DFT results

Te-doped anatase TiO₂ (2 Te replacing Ti per 8 f.u.), one quasi-random cell, stress-free, space group P-1, the ideal anatase cell's axes a ≤ b by DFT-PBEsol (remark: not checked against measurements) → length of lattice vector a 3.779 Å, cell length b 3.868 Å, lattice parameter c 10.735 Å, V per formula unit 38.82 Å3, maximum lattice angle deviation from 90° 6.4 degrees
zinc blende GaN with Sc on 20.8% of the cation sites, stress-free, one quasi-random Ga38Sc10N48 cell by DFT-r2SCAN → unit-cell dimension a 4.577 Å
polar orthorhombic (Pca21) Hf0.5Zr0.5O2, (101) film at +2% biaxial strain, one quasi-random Hf16Zr16O64 cell by DFT-PBEsol (remark: not checked against measurements) → unit-cell dimension a 5.250 Å, b-axis length 5.135 Å, lattice constant c 5.064 Å
TiO₂ (rutile), (001) film at -3% biaxial strain, space group P42/mnm, the ideal rutile cell's axes a ≤ b by DFT (LDA) (remark: not checked against measurements) → length of lattice vector a 4.415 Å, cell length b 4.415 Å, lattice parameter c 2.985 Å, V per formula unit 29.09 Å3
Sn-substituted perovskite BaTiO₃ (3 Sn on Ti sites per 8 formula units), one quasi-random cell, stress-free, space group Cm, pseudocubic axes a ≤ b ≤ c by DFT (LDA) (remark: not checked against measurements) → length of lattice vector a 3.988 Å, cell length b 4.011 Å, lattice parameter c 4.011 Å, V per formula unit 64.18 Å3, mean interoctahedral B–X–B bond angle 175.7 degrees, maximum lattice angle deviation from 90° 0.1 degrees
rock salt GaN with Mg on 8.33% of the cation sites and Zr on 8.33% of the cation sites, stress-free, one quasi-random Ga40Mg4Zr4N48 cell by r²SCAN+rVV10 (remark: not checked against measurements) → unit-cell dimension a 4.263 Å
anatase-type TiO₂ containing 1 oxygen vacancy and 2 Ti-site Dy for every 8 formula units, lowest arrangement found, stress-free, space group P1, the ideal anatase cell's axes a ≤ b by DFT (LDA) (remark: not checked against measurements; the anatase cell is probably only metastable; the anatase cell is partly reconstructed) → length of lattice vector a 3.585 Å, cell length b 3.740 Å, lattice parameter c 10.491 Å, V per formula unit 35.01 Å3, maximum lattice angle deviation from 90° 4.6 degrees
Ge-doped polar orthorhombic Hf₀.₂₅Zr₀.₇₅O₂ (Pca2₁) with Ge on 6.25% of cation sites, stress-free, one quasi-random Zr23Hf7Ge2O64 cell by DFT-HSE06 (remark: not checked against measurements) → unit-cell dimension a 5.302 Å, b-axis length 5.030 Å, lattice constant c 5.064 Å